Computed values

Calculations on tetragonal Pd6GaSe2 (I4mm) with DFT (r2SCAN) yield a bulk modulus of 117 GPa.
Calculations on BiGa2BO6 (C2/c) with DFT (r2SCAN) yield a computed least direct gap with spin-orbit coupling of 3.17 eV.
With DFT (r2SCAN), we obtain for orthorhombic Pt3Bi2 (Ibam) an absorption of a small sphere in water (400 to 700 nm) of 15 μm²/μm³ and an absorption of a small sphere in water (700 to 1350 nm) of 4.6 μm²/μm³.
Calculations on triclinic K2AgCoF6 (P-1) with r2SCAN+U yield a mean Bader basin volume (K) of 19.1 Å³, a mean Bader basin volume (Ag) of 17.9 Å³, a mean Bader basin volume (Co) of 7.3 Å³ and a mean Bader basin volume (F) of 14.5 Å³.
Calculations on rhombohedral SrPuBr6 (R-3) with r2SCAN+U yield a sizes of spin moments (with spin-orbit coupling, Pu) of 3.84 μB and a net spin moment (with spin-orbit coupling) of 3.86 μB per formula unit.
With DFT (r2SCAN), we obtain for orthorhombic VCr3 (Immm) an absorption of a small sphere in water (400 to 700 nm) of 7.4 μm²/μm³ and an absorption of a small sphere in water (700 to 1350 nm) of 4.1 μm²/μm³.
With DFT (r2SCAN), we obtain for Ca4Pt2N (I4/mmm) a reflectance (450 nm) of 40 %, a reflectance (550 nm) of 36 %, a reflectance (633 nm) of 39 % and a reflectance (650 nm) of 39 %.
Calculations on Zr6RuIn (R-3) with DFT (r2SCAN) yield a bulk modulus of 97 GPa.